{"compound": "amorphous GeS2 network", "system": "reaction Ge-S + HCl → Ge-Cl + H-S of one molecule with one Ge-S bond, breaking one 2.35 Å bond, chosen for its low saddle-point energy, between an attacked Ge with 2 S ligands and a leaving S linking 2 Ge at an angle of 83°", "method": "r2SCAN+rVV10", "remark": "a learned potential made the glass; the attacked bond doesn't fully break", "ZPE correction to the TS energy (relative to the gas-phase molecule and the empty glass) [eV]": 0.01, "reaction-energy zero-point correction ΔZPE (free gas and pristine glass as reference) [eV]": 0.06}
{"compound": "clean InN(0001)-2×2 with In adatoms", "system": "reaction GeH4(g) → GeH3* + H* (dissociative adsorption; GeH3 goes to the In rest atom and H to the In adatom) at an adatom and the nearest rest atom (bare In and bare In), 1.30 nm² cell", "method": "r2SCAN+rVV10", "ZPE correction to the transition state energy, referenced to the separated reactants [eV]": -0.10}
{"compound": "H-containing amorphous SiOCN (11 at.% H, simulated as Si40O40N18C10H14)", "system": "reaction Si-O + HCl → Si-Cl + H-O of one molecule with one Si-O bond, for one representative 1.62 Å Si–O bond, attacked Si coordinated by 3 O and 1 N, leaving O by 2 Si, Si–O–Si angle 120°", "method": "r2SCAN+rVV10", "remark": "the glass is a bond-switching model; rough, as the saddle's unstable mode wasn't resolved; the attacked bond doesn't fully break; a higher saddle may lie on the way", "ZPE correction to the TS energy (relative to the gas-phase molecule and the empty glass) [eV]": 0.11}
{"compound": "amorphous HfSiO4 network", "system": "reaction Si-O + NH3 → Si-NH2 + H-O of one molecule with one Si-O bond, one typical site, d(Si–O) = 1.59 Å, ∠Si–O–Hf = 157°, attacked Si coordination 4 O, leaving O coordination 1 Si + 1 Hf", "method": "r2SCAN+rVV10", "remark": "a learned potential made the glass; the attacked bond doesn't fully break; a higher saddle may lie on the way", "ZPE correction to the TS energy (relative to the gas-phase molecule and the empty glass) [eV]": -0.02}